Simulation summary

crystal & system & method & remark & change in work function on coating [eV] \\
\hline
clean Re(0001) & ordered monolayer of the thiol C12H26S (R-SH → RS* + ½ H2, R = dodecyl), 4.36 molecules per nm², 2 per cell & r2SCAN+rVV10 on rev-vdW-DF2 geometries & this kind of calculation missed its lab check; such changes were mostly too negative & -1.71 \\